formula & system & theory & remark & result \\
\hline
polar Pca2_1 HfO$_{2}$(001) slab between the Hf faces of two HfN(111) electrodes shorted together & 8 cation planes thick, rock-salt HfN strained to fit the film, abrupt single-domain model, polarization counted from cubic fluorite, planes counted from the interface that the polarization points away from & r2SCAN+rVV10 & not checked against measurements; the electrode is strained by up to 5.8% & layer-projected DOS at the Fermi energy, cation layer 7 0.015 per eV per cation; layer-projected DOS at the Fermi energy, cation layer 8 0.28 per eV per cation \\
(001)-oriented polar orthorhombic Hf$_{0.5}$Zr$_{0.5}$O$_{2}$ film (space group Pca2_1) between two short-circuited ZrN(110) electrodes & 8 cation planes thick, ordered alloy, rock-salt ZrN strained to fit the film, abrupt single-domain model, polarization counted from cubic fluorite, planes counted from the interface that the polarization points away from & r2SCAN+rVV10 & not checked against measurements; the electrode is strained by up to 6.4%; an electrode reconstructed & layer-projected DOS at the Fermi energy, cation layer 7 0.014 per eV per cation; layer-projected DOS at the Fermi energy, cation layer 8 0.13 per eV per cation \\
shorted metal/ferroelectric/metal capacitor with a tetragonal BaTiO$_{3}$ (001) film (space group P4mm) between a SrO-ended SrRuO$_{3}$(001) bottom contact and an Au(001) top contact & 17 cation planes thick, ending in TiO2, cubic perovskite SrRuO3 and fcc Au strained to fit the film, abrupt single-domain model, polarized away from the top interface, reached by spontaneous reversal from the opposite polarity, planes counted from the interface that the polarization points away from & r2SCAN+rVV10 & not checked against measurements & layer-projected DOS at the Fermi energy, cation layer 7 5.7e-05 per eV per cation; layer-projected DOS at the Fermi energy, cation layer 8 6.4e-07 per eV per cation; layer-projected DOS at the Fermi energy, cation layer 9 3.9e-05 per eV per cation; layer-projected DOS at the Fermi energy, cation layer 10 7.2e-07 per eV per cation; layer-projected DOS at the Fermi energy, cation layer 11 7.8e-05 per eV per cation; layer-projected DOS at the Fermi energy, cation layer 12 3.2e-06 per eV per cation \\
(001)-oriented polar orthorhombic Hf$_{0.5}$Zr$_{0.5}$O$_{2}$ film (space group Pca2_1) between two short-circuited HfN(110) electrodes & 8 cation planes thick, ordered alloy, rock-salt HfN strained to fit the film, abrupt single-domain model, polarization counted from cubic fluorite, planes counted from the interface that the polarization points away from & r2SCAN+rVV10 & not checked against measurements; the electrode is strained by up to 5.1% & layer-projected DOS at the Fermi energy, cation layer 7 0.072 per eV per cation; layer-projected DOS at the Fermi energy, cation layer 8 0.21 per eV per cation \\